DFT (PBEsol) gives Ti2Ag3 (space group I4/mmm) a lowest zone-centre optic mode frequency (negative when imaginary) of 91.40 cm^-1.